1. loss of chlorine to the surface, cyclo[CH(SiCl)CHCHCHCH]* → cyclo[CH(Si)CHCHCHCH]* + Cl*, on Ni-terminated δ-Ni2Si(100) (axes b < a < c): RPBE//rev-vdW-DF2 (remark: not checked against measurements) ΔE_rxn (species adsorbed separately) -0.27 eV
2. aqueous cleavage of the As-O bond of As(OH)2-OAs(OH)2 (a cluster model of the native oxide of a III-V compound of As) by F⁻, explicit solvation by 3 further H2O, 1 mol dm⁻³ etchant, by an associative mechanism: ωB97M-V/SMD//B3LYP-D4 (remark: this method missed its lab check; the vibrations don't confirm a saddle) electronic energy of the first transition state (As-F bond formation) relative to the separated reactants -17.8 kJ/mol